First-principles data

With r²SCAN, we obtain for the scandium hafnium nitride Sc2HfN (P3m1) a ρ of 6.81 g cm⁻³, an energy above the convex hull of competing phases of 35 meV per atom, a cohesion energy of 5.87 eV per atom and an electronic DOS g(E_F) of 0.55 per eV per atom. With optB88-vdW, we obtain for the chromium vanadium telluride CrVTe4 (Pnma) a ρ of 6.65 g cm⁻³ and an electronic DOS g(E_F) of 0.81 per eV per atom. With r²SCAN, we obtain for ordered K0.75Li0.25Ge (Pnma) a ρ of 2.79 g cm⁻³, an energy above the convex hull of competing phases of 13 meV per atom and a cohesion energy of 2.77 eV per atom. Calculations on Cr2Mn4GeSiC2 (Amm2) with r²SCAN yield a ρ of 6.39 g cm⁻³, an energy above the convex hull of competing phases of 55 meV per atom, a cohesion energy of 4.48 eV per atom and an electronic DOS g(E_F) of 0.43 per eV per atom. Calculations on Ca3IrO5 (Pmma) with r²SCAN yield a ρ of 5.11 g cm⁻³, an energy above the convex hull of competing phases of 37 meV per atom, a cohesion energy of 5.52 eV per atom and an electronic DOS g(E_F) of 0.11 per eV per atom. Calculations on Ir3BSb (I4/mmm) with r²SCAN+rVV10 yield a ρ of 15.64 g cm⁻³, an energy above the convex hull of competing phases of 367 meV per atom, a cohesion energy of 6.25 eV per atom and an electronic DOS g(E_F) of 0.79 per eV per atom. With r²SCAN, we obtain for SrMn3HfN5 (Pmmn) a ρ of 6.47 g cm⁻³, an energy above the convex hull of competing phases of 35 meV per atom, a cohesion energy of 5.15 eV per atom and an electronic DOS g(E_F) of 0.09 per eV per atom. With r²SCAN, we obtain for tantalum dinitride (P-3m1) a ρ of 10.87 g cm⁻³, an energy above the convex hull of competing phases of 400 meV per atom and a cohesion energy of 6.58 eV per atom. With r²SCAN+U, we obtain for TiGeMoO6 (Pmn2_1) a ρ of 5.55 g cm⁻³ and an energy above the convex hull of competing phases of 31 meV per atom. With r²SCAN+rVV10, we obtain for the magnesium indium antimonide MgIn2Sb2 (R-3m) a ρ of 5.56 g cm⁻³, an energy above the convex hull of competing phases of 73 meV per atom, a cohesion energy of 2.74 eV per atom and an electronic DOS g(E_F) of 0.12 per eV per atom. With r²SCAN, we obtain for Sc2TiPd4SbTe3 (P-42m) a ρ of 7.07 g cm⁻³, an energy above the convex hull of competing phases of 89 meV per atom, a cohesion energy of 4.39 eV per atom and an electronic DOS g(E_F) of 0.08 per eV per atom. Calculations on the niobium nickel phosphide Nb2Ni3P4 (Pnma) with r²SCAN+rVV10 yield a ρ of 6.42 g cm⁻³, an energy above the convex hull of competing phases of 78 meV per atom, a cohesion energy of 5.44 eV per atom and an electronic DOS g(E_F) of 0.60 per eV per atom. Calculations on vanadium monosulfide (P6_3/mmc) with r²SCAN yield a ρ of 4.40 g cm⁻³, an energy above the convex hull of competing phases of -95 meV per atom and a cohesion energy of 5.13 eV per atom. Measurements on VS (P63/mmc) find a density of 4.89 g/cm³ (hexagonal, theoretical density). With r²SCAN, we obtain for TlYNbO2 (P-1) a ρ of 8.10 g cm⁻³, an energy above the convex hull of competing phases of 84 meV per atom, a cohesion energy of 5.96 eV per atom and an electronic DOS g(E_F) of 0.22 per eV per atom. Calculations on the tantalum carbide Ta3C (C2/m) (NM calculation) with r²SCAN yield a ρ of 15.39 g cm⁻³, a cohesion energy of 8.30 eV per atom and an electronic DOS g(E_F) of 0.492 per eV per atom. Calculations on LiMgCrVO4 (P2/m) with r²SCAN+U yield a ρ of 4.45 g cm⁻³.